Computed values

Compound  Functional  Remark  Reaction energy (each species adsorbed separately) [eV]
Mo(CH3C(O)CC(CH3)O)* → Mo* + CH3C(O)CC(CH3)O* on Mo(110)  optB88-vdW//rev-vdW-DF2  this method puts whole depositions too far uphill  -0.30